Calculated properties

formula  space group  method  result
C₄H₆N₂O₄  P1̄  r²SCAN+rVV10  electron occupation of the 2p subshell per carbon atom 2.1; carbon 2p band centre (filled states only, valence band top at zero) -5.44 eV; electron occupation of the 1s subshell per hydrogen atom 0.6; hydrogen 1s band centre (filled states only, valence band top at zero) -5.96 eV; electron occupation of the 2p subshell per oxygen atom 4.5; oxygen 2p band centre (filled states only, valence band top at zero) -3.19 eV
YbCO3  Pmmn  DFT (r2SCAN)  electron occupation of the 5d subshell per ytterbium atom 0.7; ytterbium 5d band centre (filled states only, valence band top at zero) -7.90 eV; electron occupation of the 4f subshell per ytterbium atom 13.9; ytterbium 4f band centre (filled states only, valence band top at zero) -0.16 eV; electron occupation of the 2p subshell per carbon atom 1.4; carbon 2p band centre (filled states only, valence band top at zero) -10.53 eV